DFT results

Compound; Space group; Case; Functional; Remark; Result; lab value
hexagonal Ga2S3; P61; Al substituting for Ga (site 2 of 2), 1 in 12; LDA; doubtful: it includes the strain energy of another functional's geometry; substitution energy -0.99 eV; -
Sr2SnS3Se; Ama2; neutral H interstitial, 28-atom cell; r2SCAN+D3(BJ)-ATM; -; "net spin moment of the cell 1 μB; largest spin moment on one atom 0.187 μB"; -
Rh3Sn; Pm-3m; Zn substituting for Sn, 1 in 8; r2SCAN; doubtful; substitution energy 0.67 eV; -
hexagonal C2HfSi; P63mc; -; r2SCAN; -; "lattice constant a 3.299 Å; lattice constant c 22.19 Å"; -
monoclinic GeNiP3; Cc; -; r2SCAN+rVV10; -; formation energy -0.23 eV per atom; -
cubic F6GaY(001) slab; Fm-3m; 8.1 Å film; HISS; -; calculated band gap 8.63 eV; -
tetragonal AsNb2Ti(110) slab; I-4; 14.4 Å film; optPBE-vdW; -; work function 3.74 eV; -
NbRhNi; Amm2; (010) surface, 5.4 Å film; r2SCAN; doubtful: the cell's symmetry or starting geometry may have kept it from a lower structure; work function 4.42 eV; -
trigonal Al3HfMn8; P3m1; -; r2SCAN; doubtful; "lattice constant a 4.963 Å; lattice constant c 7.841 Å"; -
cubic HfRuSb(110) slab; F-43m; 13.2 Å film; TM; -; density of states within about 0.2 eV of the Fermi level 0.957 states/eV per atom; -
tetragonal Mg2Pt3Ta(101) slab; P4/mmm; 11.1 Å film; r2SCAN+SOC; -; density of states within about 0.2 eV of the Fermi level 0.433 states/eV per atom; -
tetragonal RuSiY(100) slab; P4/nmm; 18.7 Å film; PBEsol; -; calculated band gap 0.00 eV; -
As2SeTe2; -; Sc substitutional on Te in a sheet, 1 in 24; HISS; doubtful: the cells may differ in a second way, such as a distortion that only some of them made, so their differences needn't come from the stated change; calculated widest gap near the Fermi level 1.237 eV; -
orthorhombic SSn; Cmc21; two-dimensional (2D) nanosheet, 1 layer; LDA; -; electron affinity 3.47 eV; SSn (Pnma): electron affinity 3.65 eV (single crystal, 300 K, XPS and IPES)
RuRh5Al6; Immm; (001) surface, 12.6 Å film; MGGAC; -; work function 4.83 eV; -
orthorhombic AgAl4Ca2Ga3; C222; Ge substitutional on Ga (4-fold site), 1 in 9; r2SCAN; -; substitution energy 0.23 eV; -
monoclinic Ga4GdNi; P21/m; Hf substitutional on Gd, 1 in 4; HSE06; -; "density of states within about 0.4 eV of the Fermi level 0.244 states/eV per atom; spin polarisation near the Fermi level 0.69 %; net spin moment of the cell 21.28 μB; largest spin moment on one atom 7.106 μB"; -
monoclinic TeTl; C2/c; Bi substitutional on Tl, 1 in 16; LDA; doubtful: it includes the strain energy of another functional's geometry; substitution energy 0.64 eV; -
tetragonal Ag4Zn5; I4/mmm; Ni substitutional on Zn (next to 4 Ag and 8 Zn), 1 in 15; AM05; doubtful: it includes the strain energy of another functional's geometry; substitution energy 0.18 eV; -
monoclinic B8CrW7; C2; -; PBEsol; -; "density of states within about 0.4 eV of the Fermi level 0.371 states/eV per atom; energy of mixing from CrB and WB in the I41/amd structure 6.205 meV/atom"; -
tetragonal Ag4Se5Sn; I4/m; -; r2SCAN; -; density of states within about 0.2 eV of the Fermi level 0.362 states/eV per atom; -
orthorhombic BiCaLi(100) slab; Pnma; 3.8 Å film; vdW-DF-C09; doubtful: it includes the strain energy of another functional's geometry; surface energy 0.80 J/m²; -
rhombohedral CuNi2PdSc4; R-3m; neutral Pd-site vacancy, 32-atom cell, from the pure elements; AM05; doubtful: it includes the strain energy of another functional's geometry; formation energy 2.29 eV; -
monoclinic Cd3HgSe4; Pm; under -1.2% of biaxial strain in the (100) plane ({0001} on the underlying hexagonal axes); optB88-vdW; -; calculated gap between filled and empty levels 0.147 eV; -